O interstitial near the amorphous Al₂O₃/amorphous InGaZn₄O₇ interface (0.1 Å into the amorphous Al2O3 from interface 1, bonded to 2 O at charge +2, bonded to 2 Al + 3 Zn at charge -2) was studied in TASK (remark: one site in one model; a metastable level in HSE06; the glass itself may hold the carrier; includes a wider rearrangement of the stack; the defect moves or rebonds away from this site; not converged with the cell's size; the same calculation in HSE06 missed its lab check), where its ε(-1/-2) − E_VBM, a-InGaZn₄O₇ equals 0.54 eV. Within HSE06 (partly with r²SCAN force constants) + T-matrix, Br on As's site in zinc-blende GaAs [F-43m] (charge +2) (remark: not checked against measurements; the defect's scattering is probably a little low; a charged defect's resonance can depend on the cell's size) is found to have a lowest resonance frequency of phonon scattering from scattering phase shifts, sharp and broad resonances alike of 2.7 THz. Within ωB97M-V//ωB97X-D3(BJ), the gas-phase dissociative ionization e⁻ + SbCl2(NEt2) → SbCl2 + NEt2⁺ (rearranged) + 2 e⁻ (remark: not checked against measurements) is found to have a thermodynamic energy threshold E_thr at 0 K of 7.45 eV. H interstitial in amorphous In-Ge-O (In:Ge = 5:1) (mean over sites) was studied in HSE06 (relaxed in HSE06) (remark: a learned potential made the glass; not checked against measurements), where its lowest single-hop barrier for proton transfer to another O, charge +1 equals 0.68 eV. the reaction CHOH* → HCO* + H* on Al/Cu-terminated θ-CuAl2(101) was studied in rev-vdW-DF2 (remark: not checked against measurements; the surface itself rearranges), where its ΔE of reaction with adsorbates at infinite separation equals -0.54 eV. A nickel atom occupying a vanadium lattice site in vanadium nitride (VN) [P6̄m2, no. 187] was studied in DFT-r2SCAN, where its Bader charge on Ni equals 0.57 e, its Ni site moment, m(Ni) equals 0 μB, its V_rel equals 0.1 Å^3, its shortest Ni-N interatomic distance equals 2.06 Å and its shortest Ni-V interatomic distance equals 2.50 Å. rock salt ZnO with Sc on 12.5% of the cation sites and compensating vacancies on 6.25% of the cation sites (stress-free, one quasi-random Zn39Sc6O48 cell) was studied in DFT-r2SCAN (remark: the same calculation in r2SCAN+rVV10 missed its lab check), where its energy referenced to the wurtzite polymorph equals 58.5 meV per formula unit. A surface Ge atom (bonded to 3 Ge, and to Ga of the adsorbate; 0.2 Å below the adsorbate-free surface's top heavy atom) beside intact adsorbed GaMe3 on p(2×2) asymmetric-dimer reconstruction of clean Ge(100) (coverage 0.78 per nm²) was studied in r²SCAN on r²SCAN+rVV10 geometries (remark: at best metastable, as a reacted form is lower), where its net Bader charge of the germanium atom in the ground state equals 0.03 e and its Bader charge of Ge with the core hole (hole charge included) equals -0.23 e. the fragmentation of surface-bound Rh(CH₂CHCH₂)(CO)₂ into surface-bound Rh(CH₂CHCH₂)(CO) and CO on RhAl(110) with Al/Rh termination and a pre-existing Rh adlayer of 15.8 atoms nm⁻² (1.01 nm² cell) was studied in RPBE//rev-vdW-DF2, where its ETS relative to the gas-phase reactant equals -1.91 eV and its ΔEa,app (covered − clean), with gas-phase reference states equals -0.64 eV. an adsorbed Ag monomer on two Ag monolayers grown pseudomorphically on Mo(110) was studied in transition-state theory on RPBE with r²SCAN+rVV10's prefactor (remark: not checked against measurements; the search for paths was incomplete; a lower route may have been missed; probably depends on the cell's size; the added element's arrangement is assumed), where its hopping rate per path in the easiest direction at 25 °C equals 4.3e+09 s⁻¹, its hopping rate per path in the easiest direction at 100 °C equals 1.5e+10 s⁻¹ and its hopping rate per path in the easiest direction at 250 °C equals 6e+10 s⁻¹. Within DFT-r2SCAN, palladium diffusing by the vacancy mechanism in RuTi [Pm3̄m, no. 221] (on Ru's site, paired with a vacancy of Ru) is found to have a Q_Bader(Pd), lowest-energy state of -1.55 e, a m_Pd, lowest-energy state of 0 μB, a defect-induced volume change upon relaxation, lowest-energy state of -1.7 Å^3, a shortest Pd-Ti distance in the lowest-energy state of 2.69 Å and a shortest Pd-Ru distance in the lowest-energy state of 3.05 Å. the aqueous cleavage of the Si-O bond of Si(C2H5)(CH3)2-OSiH3 (a cluster model of a silylated oxide or low-k film) by acid hydrolysis with H3O⁺ (3 further explicit waters, etchant at 1 mol/L, direct path with no adduct) was studied in PBE0-D3(BJ)/SMD//B3LYP-D4 (remark: this method missed its lab check; the change with temperature is unreliable; probably too high, as the hydronium must stay beside the bond), where its log10 of the Eyring rate constant per bond (s⁻¹) at 80 °C and 1 M etchant equals -3.9 and its log10 of the Eyring rate constant per bond (s⁻¹) at 160 °C and 1 M etchant equals -2.4. Ba on Si's site in diamond cubic Si [Fd-3m] was studied in r²SCAN with HSE06 band edges (remark: not converged with the cell's size; unreliable, as a larger cell changes the relaxation energy greatly), where its structural relaxation energy after a defect of charge +1 captures an electron equals 0.13 eV. Within r²SCAN on HSE06 geometries, the vacancy-manganese pair (Va_N–Mn_Ga) in gallium nitride (GaN) (charge 0, spin 5/2, about Cs symmetry, nucleus: Ga with 4 N at 1.91 to 1.96 Å, 3.19 Å from the atom with the most spin, mean of 2 alike) (remark: the isotropic part lacks core polarization; in a test radical the isotropic part was over 25% off the all-electron value) is found to have an isotropic hyperfine parameter a(⁶⁹Ga) of 9.67 MHz and a ⁶⁹Ga anisotropic hyperfine parameter b (A∥ = a + 2b) of 0.69 MHz. the reaction CH3NCH* → CH3N* + CH* on Al-terminated D023-ZrAl3(110) was studied in rev-vdW-DF2 (remark: this method missed its lab check), where its transition-state energy relative to the adsorbed reactant equals 0.86 eV. Within ωB97M-V/C-PCM//B3LYP-D4 with no outer waters, [V(H₂O)₆]³⁺(aq) + H₂PO₄⁻(aq) ⇌ [V(H₂PO₄)(H₂O)₅]²⁺(aq) + H₂O (ligand, in any protonation state: phosphate) (remark: the same calculation in ωB97M-V/SMD missed its lab check) is found to have a decadic logarithm of the complexation constant at 25 °C of 19.1.